crystal & symmetry & method & result \\
\hline
Ta$_{3}$Co$_{8}$Al & P3m1 & r2SCAN meta-GGA & calculated energy band gap 0.00 eV \\
Ba$_{2}$RhN$_{2}$ & I4/mmm & r2SCAN meta-GGA & Ba-5d N(E$_{F}$) per eV per Ba atom 0.29; Rh-4d N(E$_{F}$) per eV per Rh atom 1.30; N-2p N(E$_{F}$) per eV per N atom 0.69 \\